Simulation summary

Task: estimate the r2SCAN result for Sr2Ni5Si4 (space group No. 12).
Answer: Re(ε) at 633 nm -2.3 and imaginary part of the dielectric constant at a wavelength of 633 nm 13

Task: estimate the r2SCAN result for La4SnSi (space group No. 11).
Answer: calculated fundamental gap including spin–orbit effects 0.00 eV

Q: What does r2SCAN+U give for LiTl3Mn2Cl9 (space group P-3m1)?
A: The magnetic moment on the manganese atom is 4.19 μ_B.

Task: estimate the r2SCAN result for Ba5PdAg2 (space group C2/c).
Answer: barium 5p occupation number per atom 6.0, occupied Ba 5p band center relative to the Fermi level -14.48 eV, palladium 4d occupation number per atom 9.7, occupied Pd 4d band center relative to the Fermi level -2.97 eV, silver 4d occupation number per atom 9.9 and occupied Ag 4d band center relative to the Fermi level -4.90 eV

Q: What does r2SCAN give for La2NiRuB2N2 (space group No. 115)?
A: The zz component of the La electric-field-gradient tensor in its principal axis system is -2.68 ×10²¹ V/m², the EFG asymmetry (La) is 0.58, the magnitude of e²qQ/h at the La site is 13.4 MHz, the highest-frequency La NQR line is 2.76 MHz, the zz component of the Ni electric-field-gradient tensor in its principal axis system is 6.83 ×10²¹ V/m² and the EFG asymmetry (Ni) is 0.00.

Task: estimate the r2SCAN result for BaIr2Al9 (space group P6/mmm).
Answer: average Ba Bader charge 1.22 e, average Ir Bader charge -5.78 e and average Al Bader charge 1.15 e

Task: estimate the r2SCAN result for NaNp5S8 (space group No. 82).
Answer: calculated bandgap energy 1.01 eV

Q: What does r2SCAN give for NbSbO4 (space group No. 2)?
A: The stiffness coefficient c24 is -16.0 GPa, the stiffness coefficient c25 is -1.4 GPa, the stiffness coefficient c26 is 0.7 GPa, the stiffness coefficient c34 is -1.3 GPa, the stiffness coefficient c35 is -1.6 GPa and the stiffness coefficient c36 is -4.6 GPa.

Q: What does r2SCAN give for Sc2Mg2AuHgZn2 (space group No. 115)?
A: The Sc 3d partial density of states at the Fermi level per eV per Sc atom is 0.59, the Au 5d partial density of states at the Fermi level per eV per Au atom is 0.052, the Hg 5d partial density of states at the Fermi level per eV per Hg atom is 0.016 and the Zn 3d partial density of states at the Fermi level per eV per Zn atom is 0.006.

Task: estimate the r2SCAN result for Ba2Sr3Ga4 (space group P21/c).
Answer: average Ba Bader charge 1.13 e, average Sr Bader charge 1.26 e and average Ga Bader charge -1.51 e

Q: What does r2SCAN give for Pd13Sn2 (space group No. 2)?
A: The calculated fundamental gap including spin–orbit effects is 0.00 eV.

Q: What does r2SCAN+U give for CuCoP2O7 (space group No. 1)?
A: The zz component of the Cu electric-field-gradient tensor in its principal axis system is -18.1 ×10²¹ V/m², the EFG asymmetry (Cu) is 0.49, the magnitude of e²qQ/h at the Cu site is 96.2 MHz, the highest-frequency Cu NQR line is 50.0 MHz, the zz component of the Co electric-field-gradient tensor in its principal axis system is 8.76 ×10²¹ V/m² and the EFG asymmetry (Co) is 0.83.

Task: estimate the r2SCAN result for SrAg9Bi2 (space group No. 166).
Answer: imaginary dielectric function ε_2 (interband only) at 3 eV 10 and imaginary dielectric function ε_2 (interband only) at 5 eV 4.4

Task: estimate the r2SCAN+rVV10 result for K8O4Br (space group C2/m).
Answer: calculated bandgap energy 0.00 eV

Q: What does r2SCAN give for AcCmN2 (space group R-3m)?
A: The formation energy with SOC is -1.362 eV/atom and the N(E_F) including spin-orbit coupling is 0.05 per eV per atom.

Q: What does r2SCAN give for CoPdSn4 (space group No. 166)?
A: The bulk resistivity times mean free path along the axis where the product is largest is 18.7 ×10⁻¹⁶ Ω m².

Task: estimate the r2SCAN result for RhInSn (space group I4/mmm).
Answer: ⟨V_Bader⟩(Rh) 20.6 Å³, ⟨V_Bader⟩(In) 21.3 Å³ and ⟨V_Bader⟩(Sn) 21.4 Å³

Task: estimate the r2SCAN result for ZnSb2O(PO4)2 (space group No. 19).
Answer: cell volume per atom 14.7 Å³ per atom

Task: estimate the r2SCAN result for Pd5Pt2 (space group No. 12).
Answer: formation enthalpy -0.02 eV/atom

Q: What does r2SCAN + spin-orbit coupling give for CaGa2S4 (space group No. 70)?
A: The spin splitting ΔE_VB is 0.00 meV, the valence-band linear Rashba/Dresselhaus spin-splitting coefficient is 0.00 eV Å, the SOC-induced conduction-band spin splitting is 0.00 meV and the spin-splitting parameter α of the conduction band is 0.00 eV Å.

Q: What does r2SCAN+rVV10 give for Gd(SH)2Br (space group P21/m)?
A: The intralayer electron effective mass is 0.64 m_e, the electron effective mass m_n* (density of states) is 0.54 m_e, the effective density of states for electrons at T = 300 K is 9.8e+18 per cm³, the energy offset of the next same-spin conduction band is 0.77 eV, the energy distance to the bottom of the conduction band of opposite spin is 0.27 eV and the hole eff. mass is 1.3 m_e.

Q: What does r2SCAN give for Na2TmSbS4 (space group No. 10)?
A: The cell volume per atom is 22.4 Å³ per atom.

Task: estimate the r2SCAN + spin-orbit coupling result for CuBF4 (space group No. 14).
Answer: spin splitting ΔE_VB 0.00 meV, valence-band linear Rashba/Dresselhaus spin-splitting coefficient 0.00 eV Å, SOC-induced conduction-band spin splitting 0.00 meV and spin-splitting parameter α of the conduction band 0.00 eV Å

Q: What does r2SCAN give for Er3BeCrS7 (space group No. 173)?
A: The bulk modulus K is 59 GPa.